Computed values

compound, symmetry, case, functional, remark, work function [eV]
TaTi2Ge2, "P4/mbm, #127", "(100) slab, 10.2-Å-thick slab", HSE06 hybrid DFT, -, 4.18
Mo3ZrHf2N6, "P-62m, #189", "(10-10) slab, 13.2-Å-thick slab", r2SCAN meta-GGA, -, 4.17
δ-Al3Pd2, "P-3m1, #164", "(10-10) slab, 18.2-Å-thick slab", HSE06 hybrid DFT, -, 4.51
In2Ag2AuPd2, "C2/m, #12", "(110) slab, 11.3-Å-thick slab", DFT (PBEsol), -, 4.23
Ti2ZrMoSe8, -, "S substituting for Se (next to 1 Mo and 2 Ti) in a sheet, 1 in 16", r²SCAN+D3(BJ)-ATM, -, 5.60
NiCuAl, Cmcm, "(010) surface, 5.9 Å film", HSEsol, -, 4.65
AlAu4, "I4/m, #87", "(100) slab, 10.8-Å-thick slab", DFT (PBEsol), -, 5.10
AlGaAu2Ca, -, "(100) slab, thickness ≈ 8 Å, In substituted for the outermost Al", DFT (PBEsol), -, 4.04
Eu3Bi2S4F4, I4/mmm, "sheet, 2 layers", rVV10, -, 3.39
RhMg2Ca8, "C2/m, #12", "(001) slab, 13.4-Å-thick slab", DFT (PBEsol), -, 2.93
CoBa2N2, -, "(001) slab, ≈13-Å-thick layer, indices in the ordered crystal's lattice basis", DFT-LDA, -, 1.70
CdPSe2S, -, "Sb substituting for Se in a sheet, 1 in 12", HSE06 hybrid DFT, -, 5.31
Cu5Ag, "Cmmm, #65", "(010) slab, 16.4-Å-thick slab", DFT-LDA, -, 4.67
Pd8Si2S, "C2/m, #12", "(110) slab, 11.5-Å-thick slab", DFT (PBEsol), -, 4.64
Ni2MnW, "I4/mmm, #139", "(100) slab, 3.5-Å-thick slab", r2SCAN meta-GGA, -, 4.56
ZnTaTiC, "R3m, #160", "(11-20) slab, 9.2-Å-thick slab", HISS+SOC, -, 3.21
Ga4CoIrSc2, "Amm2, #38", "(010) slab, 10.2-Å-thick slab", vdW-DF3-opt2, -, 4.56
La3Mg4, "I4/mmm, #139", "(101) slab, 10.3-Å-thick slab", r²SCAN-L, -, 3.19
Ru2Ti3, "P4/mmm, #123", "(101) slab, 9.0-Å-thick slab", r²SCAN+rVV10, -, 3.87
InCuAuPt, "I-4m2, #119", "(100) slab, 6.0-Å-thick slab", HSE06 hybrid DFT, -, 4.38
Cu2La2O5, "Pbam, #55", "(010) slab, 15.6-Å-thick slab", DFT (PBEsol), -, 4.23
VZrHfN3, "Imm2, #44", "(010) slab, 6.7-Å-thick slab", HSE06 hybrid DFT, -, 2.02
Zr3NbN4, R-3m, "(11-20) surface, 6.4 Å film", r2SCAN meta-GGA, -, 2.86
Ni3Fe4, "R3m, #160", "(11-20) slab, 4.9-Å-thick slab", r2SCAN meta-GGA, -, 4.15
HfCoNiGa, F-43m, "(110) surface, 8.5 Å film", r²SCAN+rVV10, -, 4.32
Al12Cr, "Im-3, #204", "(001) slab, 7.5-Å-thick slab", r2SCAN meta-GGA, -, 4.06
GeP, -, "neutral P-on-Ge antisite in a sheet, 48-atom cell", DFT (PBEsol), -, 4.32
Sn2ZnHf6, "P-62m, #189", "(10-10) slab, 13.2-Å-thick slab", r²SCAN+SOC, -, 4.07
Ga6PdPtBa2, "R-3m, #166", "(11-20) slab, 13.1-Å-thick slab", WC, -, 3.40
GaMoTa2, "P4/mmm, #123", "(110) slab, 7.0-Å-thick slab", HSE06 hybrid DFT, -, 5.00
AlZn3, "P4/mmm, #123", "(110) slab, 7.8-Å-thick slab", HSE06 hybrid DFT, doubtful, 4.46
CuMoTi, "P4/nmm, #129", "(100) slab, 6.2-Å-thick slab", HSE06 hybrid DFT, -, 3.63